Q: What does r²SCAN+rVV10 give for barium ditelluride (C2/m)?
A: The exfoliation energy per unit area is 20.7 meV Å⁻², the E_exfoliation is 150 meV/atom and the E_exf (lower-energy stacking) is 22.4 meV Å⁻².

Q: What does r²SCAN with HSE06 band edges give for F on O's site in NaVO2F2 (P21) (site 2a at 0.41 0.51 0.86) (remark: further charges may be stable; Its formation energy is below zero at every Fermi level, so either the crystal takes up this defect in bulk, or a competing phase that would limit it isn't listed)?
A: The ZPL for capture of a valence-band hole (initial charge state 0) is 2.61 eV, the relaxation energy E_rel (hole capture, initial charge 0) is 1.12 eV, the average phonon energy for hole capture in charge state 0 is 73 meV, the lower bound on the Huang–Rhys factor S for hole capture in charge state 0 is 15.4, the classical activation energy for non-radiative capture of a hole by the defect with charge 0 is 0.49 eV and the luminescence peak if a centre of charge 0 captures a hole radiatively is 1.48 eV.

Q: What does DFT-r2SCAN give for O migration by the vacancy mechanism in AlN (wurtzite, on N's site, paired with a vacancy of N, charge +2) (remark: The guest and the vacancy have formal charges of one sign, so they may repel, and be kept together only by the definition; this method missed its lab check)?
A: The (0 0 1) in-plane migration barrier is 4.55 eV.

Task: estimate the r²SCAN+rVV10 result for the Y3GaS(1 0 0) surface (Cmcm) (top layer Y3GaS, then Y3GaS).
Answer: mean tensile surface stress (τ_11 + τ_22)/2 0.8 N/m

Task: estimate the RPA+ on r²SCAN's orbitals result for Cr hopping between interstitial positions in diamond-cubic carbon (net charge 0) (remark: At the highest saddle the closed shell isn't the lowest electronic state).
Answer: energy barrier for migration in three dimensions 3.00 eV

Task: estimate the r²SCAN+rVV10 result for the (11-20) surface of Cs3Tl2Cl9 (R-3c) (ending in 2 Cl over 2 Cs, from the bulk band edges).
Answer: IP 6.72 eV

Q: What does r²SCAN+rVV10 with HSE06 band edges give for a Mg-on-Zn antisite defect in ordered Mg0.25Hg0.25Zn0.5Se (I-42m) (in the growth that favours it most)?
A: The defect formation energy of the 0 charge state for E_F at the valence band edge is 0.01 eV.

Q: What does r²SCAN+rVV10 give for the chalcopyrite-type zinc tin antimonide(0 0 1) surface (top layer half a layer of Sb, then ZnSn)?
A: The mean tensile surface stress (τ_11 + τ_22)/2 is 0.7 N/m.

Q: What does DFT-r2SCAN give for Ca3Ga2P4 (C2/c)?
A: The nearest-neighbour bond length d(Ga–P) is 2.35 Å and the nearest-neighbour bond length d(Ca–P) is 2.82 Å.

Q: What does r²SCAN with HSE06 band edges give for Dy on Zr's site in Mg6ZrO8 (Fm-3m) (remark: further charges may be stable; The perfect crystal gains by a distortion that a defect or a carrier set off in another calculation, so it is probably unstable at 0 K, and these numbers are for the undistorted form)?
A: The emission FWHM at 300 K for electron capture in charge state 0 is 0.63 eV.

Task: estimate the r²SCAN+rVV10 result for the (10-14) surface of SiAsTe3 (R-3) (ending in Te over AsTe and Si, from the bulk band edges).
Answer: electron affinity χ 4.18 eV

Q: What does r²SCAN+rVV10 with HSE06 band edges give for Se vacancy in CsTbZnSe3 (Cmcm) (site 8f at 0 0.38 0.56) (remark: further charges may be stable)?
A: The unpaired electron number in the q = +2 state is 0.00, the unpaired electron number in the q = +1 state is 1 and the unpaired electron number in the q = 0 state is 0.00.

Task: estimate the DFT-HSE06 result for the (001) surface of Ba2Ca2Bi2O (I4/mmm) (ending in Ba over Bi, from the bulk band edges).
Answer: IP 2.92 eV

Task: estimate the r²SCAN on a learned potential's paths result for Ba vacancy migration in orthorhombic barium disilicide (path: the easiest).
Answer: barrier height for migration 1.18 eV

Task: estimate the r²SCAN with HSE06 band edges result for an Ag monovacancy in AgCuCdSiSe4 (I-4) (in the growth that favours it most).
Answer: defect formation energy at mid-gap 0.27 eV

Task: estimate the r²SCAN+rVV10 result for the AgPb4O4Cl(0 0 1) surface (P4/n) (top layer half a layer of Cl, then 4 Pb).
Answer: shift of the outer Cl atoms toward the vacuum, relative to the slab midplane -0.19 Å

Task: estimate the DFT-r2SCAN result for the Yb2(C2O4)(HPO3)2·4H2O(1 0 0) surface (P-1) (top layer OH (out of OH2), then H (out of OH2) and O, from the bulk band edges).
Answer: IP 7.43 eV

Q: What does r²SCAN+rVV10 with HSE06 band edges give for N replacing Te in InSiTe (R-3m) (in the growth that favours it most)?
A: The defect formation energy at mid-gap is 3.02 eV.

Task: estimate the DFT-r2SCAN result for the (110) surface of Hf4N (Pm-3m) (ending in half a plane of Hf2N over 2 Hf).
Answer: shift of the outer N atoms toward the vacuum, relative to the slab midplane -0.96 Å

Task: estimate the DD-RSH-CAM result for N replacing O in SrY2Si3O10 (P-1) (site 2i at 0.24 0.89 0.49).
Answer: acceptor level (0/−) above E_v 4.25 eV and acceptor level (0/−) below E_c 4.60 eV

Q: What does DFT-HSE06 give for Pb replacing Zn in indium gallium zinc oxide (R3m) (remark: further charges may be stable)?
A: The ZPL for capture of a valence-band hole (initial charge state +1) is 1.99 eV, the relaxation energy E_rel (hole capture, initial charge +1) is 1.00 eV, the average phonon energy for hole capture in charge state +1 is 63 meV, the lower bound on the Huang–Rhys factor S for hole capture in charge state +1 is 15.8, the classical activation energy for non-radiative capture of a hole by the defect with charge +1 is 0.24 eV and the luminescence peak if a centre of charge +1 captures a hole radiatively is 0.99 eV.

Task: estimate the DFT-r2SCAN result for a randomly mixed alloy of Sn0.619Hf0.381O2 (P42/mnm).
Answer: ΔH_f -2.58 eV/atom

Q: What does DFT-HSE06 give for the C-Li pair (C_O–Li_i) in α-quartz silica (remark: shallow levels aren't counted)?
A: The min. stable charge state is -1 e.

Q: What does DFT-r2SCAN give for the Nb2O2F3(0 0 1) surface (C2/c) (top layer F, then O)?
A: The surface energy is 1.19 J/m².